First-principles data

Crystal & System & Functional & Remark & Core-level In 3d5/2 binding-energy shift (relative to the substrate's own line) [eV] & Initial-state part of the In 3d5/2 shift (relative to the substrate's own line) [eV] & Final-state (screening) part of the In 3d5/2 shift (relative to the substrate's own line) [eV] \\
\hline
bare InP(110) & surface In atom (bonded to 3 P, and to N of the adsorbate; 0.1 Å below the adsorbate-free surface's top heavy atom) beside the adsorbed product of the step NH3 → NH2* + H* (NH3 dissociates at a bond to H), coverage 0.68 per nm² & r2SCAN ΔSCF on r2SCAN+rVV10 geometries & its lab check passed, but had no case like this; the product may have lower forms & -0.35 & -0.70 & 0.35 \\
clean In$_2$O$_3$(111) (bixbyite, space group Ia-3) & surface In atom (bonded to 5 O, and to F of the adsorbate; 1.2 Å below the adsorbate-free surface's top heavy atom; one of 4 alike) beside reacted ClF3 (split into ClF2 (on In and O) and F (on In)), adsorbate coverage of 0.56 per nm² & r2SCAN ΔSCF on r2SCAN+rVV10 geometries & its lab check passed, but had no case like this; other products may be lower & 0.12 & -0.07 & 0.19 \\